| formula | symmetry | system | method | electronic DOS in a window of about ±0.4 eV centered on the Fermi energy [states/eV per atom] | spin polarisation near the Fermi level [%] | net magnetic moment of the simulation cell (spin only) [μ_B] | maximum spin magnetic moment on a single atom [μ_B] |
|---|---|---|---|---|---|---|---|
| CuMnSb (copper manganese antimonide) | I-4m2, No. 119 | substitutional Pb on the Sb site, 1-in-8 replacement | DFT-PBEsol | 0.400 | 1.15 | 0.114 | 3.788 |